Calculated properties

Compound; Space group; Theory; Remark; Result
Sc2InYN4; Cmmm, #65; DFT (LDA); doubtful; hole effective mass (harmonic mean over directions) 0.720 m0
AgZn3InSe5; P1, #1; DFT (PBEsol); -; hole effective mass (harmonic mean over directions) 0.193 m0
RbBiSeTe; R3m, #160; DFT (PBEsol); doubtful; hole effective mass (harmonic mean over directions) 1.104 m0
Lu4Cu4O4SSe3; P4mm, #99; DFT (PBEsol); -; "hole effective mass (harmonic mean over directions) 0.482 m0; polycrystalline shear modulus in the Voigt-Reuss-Hill approximation 40.76 GPa; E_VRH 107.3 GPa; elastic constant C11 180.7 GPa; elastic constant C12 77.89 GPa"
BeAg2SiSe4; I-4; DFT (r2SCAN); doubtful; hole effective mass (harmonic mean over directions) 0.475 m0
SrCdOTe; P63mc, #186; vdW-DF2; -; "hole effective mass (harmonic mean over directions) 0.292 m0; polycrystalline shear modulus in the Voigt-Reuss-Hill approximation 18.40 GPa; E_VRH 47.96 GPa; elastic constant C11 71.06 GPa; elastic constant C12 32.25 GPa"
Ca2Sn3PbTe6; C2, #5; optB88-vdW; -; hole effective mass (harmonic mean over directions) 0.123 m0
Li3Ba2SrP3; R32, #155; GAM; -; "hole effective mass (harmonic mean over directions) 0.200 m0; polycrystalline shear modulus in the Voigt-Reuss-Hill approximation 21.92 GPa; E_VRH 54.26 GPa; maximum phonon frequency at Γ (simulation cell) 351.5 cm-1; Poisson's ratio (Hill) 0.238; longitudinal sound velocity vl (polycrystalline) 4.262 km s⁻¹"
CaPb2TeO6; C2/m, #12; mBJ; -; hole effective mass (harmonic mean over directions) 1.647 m0
Rb2TeO2F4; C2/m, #12; DFT (r2SCAN); doubtful; hole effective mass (harmonic mean over directions) 4.601 m0
Al5P4Sb; Imm2; DFT (PBEsol); -; "hole effective mass (harmonic mean over directions) 0.338 m0; polycrystalline shear modulus in the Voigt-Reuss-Hill approximation 41.48 GPa; E_VRH 105.7 GPa; Poisson's ratio (Hill) 0.275; empirical Vickers hardness estimate 6.263 GPa"
K2AgOI; P4/mmm, #123; DFT (PBEsol); doubtful; hole effective mass (harmonic mean over directions) 1.503 m0
Rb3YI6; R-3, #148; DFT (r2SCAN); doubtful; hole effective mass (harmonic mean over directions) 1.040 m0
Mg3BN3; P4/mmm, #123; mBJ; doubtful; hole effective mass (harmonic mean over directions) 1.010 m0
TaIrGe; F-43m, #216; rev-vdW-DF2; -; hole effective mass (harmonic mean over directions) 0.656 m0
Na2CaPbCl6; R3, #146; r2SCAN+rVV10; doubtful; hole effective mass (harmonic mean over directions) 8.088 m0
Cs2KInCl6; R-3, #148; BLYP; doubtful; hole effective mass (harmonic mean over directions) 3.779 m0
Mg2Hg4Te3Se3; P1, #1; DFT (r2SCAN); -; "hole effective mass (harmonic mean over directions) 0.139 m0; maximum phonon frequency at Γ (simulation cell) 286.3 cm-1; MgHg2Te3–MgHg2Se3 mixing energy (Imm2 endmembers as reference) 22.38 meV per atom"
CsRbInGaO4; I-4; DFT (r2SCAN); -; "hole effective mass (harmonic mean over directions) 2.271 m0; maximum phonon frequency at Γ (simulation cell) 740.5 cm-1; CsRbGa2O4–CsRbIn2O4 mixing energy (I-4 endmembers as reference) 6.041 meV per atom"
NaCa2AgBr6; R3, #146; DFT (r2SCAN); doubtful; hole effective mass (harmonic mean over directions) 3.466 m0
CsRbTlInTe2; Pm, #6; hybrid DFT (HSE06); -; "hole effective mass (harmonic mean over directions) 0.879 m0; Cs2TlInTe2–Rb2TlInTe2 mixing energy (Pm endmembers as reference) -0.437 meV per atom"
ordered Cs1.5Rb0.5S; P-4m2, #115; PBEsol+D3(BJ); -; hole effective mass (harmonic mean over directions) 1.767 m0
Mg2Pb4S5Se; Pmm2; BEEF-vdW; doubtful; hole effective mass (harmonic mean over directions) 0.433 m0
KBiW2O8; I-4, #82; DFT (r2SCAN); doubtful: two programs disagree under PBEsol; hole effective mass (harmonic mean over directions) 2.067 m0